Calculated properties

| formula | space group | case | functional | remark | E_vac − E_F [eV] |
|---|---|---|---|---|---|
| Cr3 W1 | - | thin film exposing the (110) face, about 8 Å thick | DFT-LDA | - | 5.1 |
| (100) Al1 Ca1 Zn3 surface | No. 107 | 4.2 Å film | SOGGA | - | 3.5 |
| (11-20) C1 N1 V1 Zr1 surface | No. 166 | 6.2 Å film | DFT-LDA | - | 3.8 |
| (010) Mo2 Pt1 Ti3 surface | No. 65 | 19.9 Å film | r²SCAN+SOC | - | 4.3 |
| (110) quaternary Heusler MnRhCoSn surface | No. 216 | 8.6 Å film | DFT-LDA | - | 4.6 |
| (110) Cu1 Mg1 Ni1 Y1 surface | No. 216 | 4.6 Å film | GGA-PBEsol | - | 2.9 |
| (10-10) Ge2 Pd6 S1 surface | No. 189 | 17.9 Å film | r²SCAN+SOC | - | 4.7 |
| As2 Cu1 Zr6 | - | thin film exposing the (10-10) face, about 13 Å thick (on the ordered crystal's own axes), with Ti for the outermost Zr | HSE | doubtful | 3.6 |
| (10-10) Co1 Pd1 surface | No. 164 | 9.1 Å film | WC | - | 4.8 |
| Ti3MoCu2 | P4/mmm | (101) surface, 11.8 Å film | vdW-DF3-opt1 | - | 4.3 |
| (11-20) C2 Ge1 Nb4 Sb1 surface | No. 187 | 8.2 Å film | HSE | - | 4.0 |
| (100) Cu8 Sn1 surface | No. 139 | 7.8 Å film | MS-B86bl | - | 4.3 |
| (101) Al8 Si1 surface | No. 139 | 14.4 Å film | r²SCAN | - | 4.2 |
| Fe1 Pt2 | - | thin film exposing the (10-10) face, about 15 Å thick | HSE | - | 4.5 |
| (100) La1 Pd4 Sn2 surface | No. 136 | 4.0 Å film | GGA-PBEsol | - | 4.4 |
| Ru2Co3 | C2/m | (100) surface, 3.6 Å film | r²SCAN+rVV10 | - | 4.6 |
| B1 Se2 Ta2 | No. 166 | 2D slab, 3 layers | DFT-LDA | - | 5.4 |
| (100) Re3 Ru1 surface | No. 44 | 6.8 Å film | GGA-PBEsol | - | 4.6 |
| (101) Ba2 Bi1 Cu3 O6 surface | No. 123 | 3.7 Å film | r²SCAN+rVV10 | - | 3.8 |
| 1T-Ta2CS2 | No. 164 | 2D slab, 2 layers | HSE12 | doubtful | 5.6 |
| Na2IrO4 | C2/m | (001) surface, 15.7 Å film | TASK | - | 4.2 |
| (0001) Au1 Pd8 Sn6 surface | No. 148 | 10.9 Å film | HSE12s | - | 4.5 |
| Sc1 Se4 Te1 | No. 12 | 2D slab, 3 layers | r²SCAN+rVV10 | doubtful: the cells may differ in a second way, such as a distortion that only some of them made, so their differences needn't come from the stated change | 6.0 |
| UAsS | P4/nmm | (100) surface, 5.7 Å film | r²SCAN | - | 4.0 |